| Compound | Space group | Method | Result |
|---|---|---|---|
| Pd9PtCu2 | P4/mmm | DFT (r2SCAN) | theoretical E_gap 0.00 eV |
| Cs3NaBe2H8 | P-3m1 | DFT (r2SCAN) | splitting of the top two valence bands 0.04 eV |
| Ca2Ni5Zn12 | R-3m, #166 | DFT (r2SCAN) | theoretical E_gap 0.00 eV |
| HfTiMoAl | F-43m, #216 | DFT (r2SCAN) | density of states at the Fermi level 0.66 per eV per atom |
| CaMnF5 | C2/c | r²SCAN+U | rate of change of the band gap with pressure -12.7 meV/GPa; theoretical band-gap deformation potential dE_g/d ln V 0.95 eV; theoretical dE_g^dir/d ln V 0.41 eV; d ln μ/d ln V of the magnetic moment μ 0.12; bulk modulus 75.2 GPa |
| Na6MnBr6Cl2 | Fm-3m, #225 | r²SCAN+U+rVV10 | largest sphere-integrated spin magnetic moment 4.58 μ_B |
| Ca3Ag4Al2 | C2/m, #12 | DFT (r2SCAN) | imaginary part of the interband dielectric function at 0.5 eV 80; imaginary part of the interband dielectric function at 0.75 eV 60; imaginary part of the interband dielectric function at 1 eV 41; imaginary part of the interband dielectric function at 1.25 eV 24; imaginary part of the interband dielectric function at 1.5 eV 19; imaginary part of the interband dielectric function at 2 eV 16 |
| RbAc2US6 | R3, #146 | r²SCAN+rVV10 | theoretical E_g^dir 1.40 eV; theoretical band gap in the presence of spin-orbit coupling 1.18 eV |